r2SCAN run on HgIn [R-3m] finished: highest phonon frequency = 121 cm-1, mean phonon frequency = 59 cm-1, Debye temperature of the mean phonon frequency = 114 K, widest phonon gap = 0 cm-1, zero point energy = 11.0 meV/atom, isochoric specific heat at 298 K = 0.157 J/(g K)
r2SCAN run on FePt3O8 [P63mc] (remark: without LO-TO splitting) finished: highest zone-center phonon frequency = 622 cm-1
r2SCAN run on AgCuScF6 [C2/c] finished: isochoric specific heat at 298 K = 0.588 J/(g K)
r2SCAN run on MgNb2O4 [Pbcm] finished: nearest neighbours (Mg–O) = 2.07 Å, nearest neighbours (Nb–O) = 2.07 Å